Computed values

amorphous In-Zn oxide (In:Zn = 1:2), O atom (bonded to 3 In and 1 Zn; 3.03 Å from the defect) at an O vacancy (charge +2; the missing O was bonded to 3 In and 1 Zn; nearest metals In at 2.2 Å, Zn at 2.2 Å, In at 2.5 Å, In at 2.5 Å and Zn at 3.2 Å) by DFT (r2SCAN) (remark: not checked against measurements; a learned potential made the glass; includes a lasting rearrangement of the glass; without the cell's charged background, about 0.2 eV higher per unit of positive charge; with the core hole its sign may differ) → initial-state oxygen 1s core-electron binding energy minus its mean value in the film without defects 0.46 eV, initial-state ΔBE(O 1s) vs. the same atom without the defect 0.14 eV
a-InZnO (In:Zn = 1:3), O atom (bonded to 2 In and 2 Zn; 3.53 Å from the defect) at interstitial H (charge +1; as a hydroxyl; nearest metals Zn at 2.3 Å, In at 2.5 Å, In at 2.5 Å, In at 2.7 Å and In at 2.8 Å) by DFT (r2SCAN) (remark: not checked against measurements; a learned potential made the glass; without the cell's charged background, about 0.2 eV higher per unit of positive charge; with the core hole its sign may differ) → initial-state oxygen 1s core-electron binding energy minus its mean value in the film without defects 0.54 eV, initial-state ΔBE(O 1s) vs. the same atom without the defect 0.01 eV